DFT results

With LAK on r2SCAN geometries, we obtain for zinc-doped AlSb (F-43m) with a dopant concentration of 5.4×10²⁰ atoms/cm³ (3.12% of the aluminum replaced) (periodic array of neutral dopants, at the undoped r2SCAN+rVV10 lattice, no spin-orbit coupling) (remark: not checked against measurements) a number of free holes per dopant atom of 1. Calculations on zinc-doped GaAlAs₂ (P-4m2) containing 3.4×10²⁰ cm⁻³ of substitutional Zn_Ga (3.12% of that sublattice) (ordered alloy, periodic array of neutral dopants, at the undoped r2SCAN lattice, no spin-orbit coupling) with r²SCAN (remark: not checked against measurements) yield a number of free holes per dopant atom of 1. With TASK on r2SCAN geometries, we obtain for magnesium-doped AlP (F-43m) with a dopant concentration of 3.8×10²⁰ atoms/cm³ (1.56% of the aluminum replaced) (periodic array of neutral dopants, at the undoped r2SCAN lattice, no spin-orbit coupling) (remark: not checked against measurements; one dopant per cell can't show mixed charge states) a number of free holes per dopant atom of 1. Calculations on heavily zinc-doped GaSb (F-43m, 1.1×10²¹ dopant atoms/cm³ on 6.25% of the gallium sites) (periodic array of neutral dopants, at the undoped r2SCAN+rVV10 lattice, no spin-orbit coupling) with TASK on r2SCAN geometries (remark: not checked against measurements) yield a number of free holes per dopant atom of 1.